Calculated properties

C12H7O3F in P-1 by HSE06+D3 => magnetization M 0.00 μB/atom
AcSb in Fm-3m by r2SCAN+rVV10 => mass per unit volume 7.46 g/cc, E_hull (compound itself excluded from the hull) -331 meV per atom, cohesive energy (E_coh) 4.82 eV per atom
Co2MnSi in Imm2, double counting: fixed, bands: r2scan, kelvin: 600 by r2SCAN+DMFT at 600 K with a fixed double counting => spectral weight on magnetic ions normalised to the total at the poorer edge of the DMFT energy gap, assigned 0 if there is no gap or a broad band sets it 0.00 %
CoTeO3 in Pnma, #62 by DFT-r2SCAN => formation energy -1.10 eV per atom
FeNiSb4 in P21/c, #14 by DFT-r2SCAN => formation energy -0.05 eV per atom
CoTeO4 in P21/c, #14 by DFT-HSE06 => formation energy -1.16 eV per atom
MgAl2SiN4 in I-42m, #121 by DFT-HSE06 => calculated energy gap 4.48 eV
TiN by the RPA on the bulk modulus (on r2SCAN's orbitals) => random phase approximation (RPA) bulk modulus B 284 GPa; vs experiment: bulk modulus = 292 GPa
cubic SrCoO3(110) surface by DFT-r2SCAN => surface energy per unit area 0.95 J/m²
MgNi3H6(02-21) surface in R-3m, #166, no spin by DFT-r2SCAN => WF 4.50 eV
Sr3Ga4O9 in P-1 by DFT-r2SCAN => volume per atom 15.1 Å³/atom
Fe2Be(312) surface in I4/mcm, #140 by DFT-r2SCAN => WF 4.49 eV
CuCd2GaTe4 in I-42m, #121 by r2SCAN+rVV10 => bulk modulus B0 49 GPa
nickelskutterudite (NiAs3) by r2SCAN+rVV10 => formation energy -0.20 eV per atom
KMgCl3 in Pnma, #62 by DFT-HSE06 => calculated lowest direct bandgap 6.13 eV
Rb2LiFeF6 in Fm-3m by r2SCAN+U => shear modulus 23 GPa, Young's modulus (Y) 59 GPa